Formula	Space group	Theory	Bulk modulus K [GPa]	lab value
Zr₃NbW₂N₆	Cm, monoclinic	MACE-MPA-0 (machine-learned potential)	270	-
InAl2Ga3N6	P1	PET-MAD-S 1.6+D3(BJ) (machine-learned potential)	190	-
PdNiBi₂	P3̄m1, trigonal	MACE-MPA-0 (machine-learned potential)	80	-
MgZn₂S₂Se	P3m1, trigonal	PBE	60	-
In5GaSe6	Cm	PET-MAD-S 1.6+D3(BJ) (machine-learned potential)	29	-
Ta₃WGe₄Si₄	Cm, monoclinic	MACE-MPA-0 (machine-learned potential)	175	-
ordered Na₀.₅Li₀.₅Ta₀.₅Nb₀.₅O₃	R3, rhombohedral	MACE-MPA-0+D3(BJ) (machine-learned potential)	111	-
ordered Zr₀.₅Ti₀.₅Se₁.₅S₀.₅	Amm2, orthorhombic	MACE-MPA-0 (machine-learned potential)	60	-
NaNbO3	R3c	MACE-MPA-0 (machine-learned potential)	97	NaNbO3 (Pbcm): bulk modulus = 157.5 GPa (298 K)
ZnAl₂Se₂Te₂	C2, monoclinic	PBEsol	38	-
In4S5Se	C2	SevenNet-l3i5 (machine-learned potential)	68	-
ordered HfSnTe₁.₅S₀.₅Se₂	P1, triclinic	PET-OMat-S (machine-learned potential)	10	-
ordered SrHf₀.₅Zr₀.₅O₃	P4/mmm, tetragonal	PET-MAD-S 1.6 (machine-learned potential)	162	-
Ta₂WMo₂	Fmmm, orthorhombic	PET-OMAD-S (machine-learned potential)	229	-
Al₃P₂As	Cm, monoclinic	GFN1-xTB (tight binding)	69	-
TiNi₃Al₂	P3̄m1, trigonal	PET-OMat-S (machine-learned potential)	159	-
CaMgRh4O8	F-43m	PBE	161	-
Hf₂ZrS₄Se₂	C2/m, monoclinic	PET-OMAD-S+D3(BJ) (machine-learned potential)	45	-
ordered AlP₀.₅As₀.₂₅Sb₀.₂₅	Cm, monoclinic	PET-OMAD-S+D3(BJ) (machine-learned potential)	73	-
rock-salt NaF	Fm3̄m, cubic	PBEsol	50	bulk modulus = 46.4 GPa (300 K, Birch equation fit, diamond anvil X-ray diffraction)
ordered W₀.₅Mo₀.₅N	Pmm2, orthorhombic	PET-OMat-S (machine-learned potential)	353	-
ordered Hf₀.₅Ti₀.₅Si₂	F222, orthorhombic	PET-OMat-S (machine-learned potential)	134	-
CrFe₄B₂Si	I4/mcm, tetragonal	PET-OMat-S (machine-learned potential)	199	-
Cs2FI	P4/mbm	PET-MAD-S 1.6 (machine-learned potential)	12	-